Simulation summary

We ran r2SCANh on Nb7O8 [Cmmm] (element: Li) and found that its mean lithium binding energy at interstitial sites is 0.98 eV, its average lithium insertion voltage is 0.98 V, its volume expansion upon Li insertion is 3.0 %, its energy above competing phases after full Li insertion is 98 meV atom⁻¹ and its calculated Eg after Li filling is 0.00 eV. When V5O6 [Fddd] (element: Li) is calculated with r2SCAN, the mean lithium binding energy at interstitial sites is 1.44 eV, the average lithium insertion voltage is 1.44 V, the volume expansion upon Li insertion is 1.3 %, the energy above competing phases after full Li insertion is 14 meV atom⁻¹ and the largest strain induced by full lithium uptake is 1.3 %. We ran r2SCAN on V2O5 [C2/m] (element: Li) and found that its mean lithium binding energy at interstitial sites is 3.74 eV, its average lithium insertion voltage is 3.74 V, its volume expansion upon Li insertion is 0.4 %, its number of Li atoms inserted per formula unit is 0.5 and its energy above competing phases after full Li insertion is 19 meV atom⁻¹. We ran r2SCAN on NbO [Pm-3m] (element: Li) and found that its mean lithium binding energy at interstitial sites is 0.17 eV, its average lithium insertion voltage is 0.17 V, its volume expansion upon Li insertion is 5.2 % and its energy above competing phases after full Li insertion is 198 meV atom⁻¹. When CaNb2O4 [Pbcm] (element: Li) is calculated with r2SCAN, the mean lithium binding energy at interstitial sites is -0.87 eV, the average lithium insertion voltage is -0.87 V, the volume expansion upon Li insertion is -0.8 %, the number of Li atoms inserted per formula unit is 0.5 and the energy above competing phases after full Li insertion is 145 meV atom⁻¹. We ran r2SCAN on Li3NbO4 [C2/m] (element: Li) and found that its mean lithium binding energy at interstitial sites is -0.24 eV, its average lithium insertion voltage is -0.24 V, its volume expansion upon Li insertion is 4.3 %, its number of Li atoms inserted per formula unit is 0.5 and its energy above competing phases after full Li insertion is 71 meV atom⁻¹.